| Formula | Space group | System | Theory | Remark | Result |
|---|---|---|---|---|---|
| MoP | P-6m2 | freestanding (0001) thin film (t = 1.11 nm), 7-atomic-layer slab, Mo termination on both surfaces, ordered O overlayer adsorbed on the upper one at a coverage of 5.5 atoms/nm² | PBEsol on rescaled r2SCAN geometries | not checked against measurements | adsorption energy per O atom (against ½ O2, negative if bound, without zero-point energy) -4.40 eV |
| dissociation of adsorbed BH$_{2}$Br into adsorbed BH$_{2}$ and Br on Mo(111) | - | - | RPBE//rev-vdW-DF2 | no saddle, as the path falls straight to the products; a reactant or product has no intact minimum | energy of the proposed path's top relative to the gas-phase reactant -1.68 eV |
| solid Fe(thd)3 | - | hypothetical molecular crystal built by substitution in the Sc analogue's structure, C2/c, 4 f.u. in the primitive cell, crystallographic disorder replaced by an ordered arrangement | rev-vdW-DF2 | - | density 1.110 g/cm³; lattice constant along the unique axis 17.131 Å |
| the gas-phase dissociative ionization e⁻ + RuCl2(CO)4 → RuCl(CO)4 + Cl⁺ + 2 e⁻ | - | - | ωB97M-V//ωB97X-D3(BJ) | not checked against measurements | thermochemical threshold energy at 0 K 16.18 eV |